formula	theory	remark	distance to the nearest Cu atom (at the easiest hop's saddle) [Å]	height above the clean surface's outermost atom (at the easiest hop's saddle) [Å]	Bader charge (at the easiest hop's saddle) [e]	magnitude of its Hirshfeld spin moment (at the easiest hop's saddle) [μB]
single Mo adatom on the Cu_0.75Pb_0.25 top layer of Cu(111)	r2SCAN+rVV10	functionals disagree on its spin; the added element's arrangement is assumed	2.44	1.21	0.39	3.79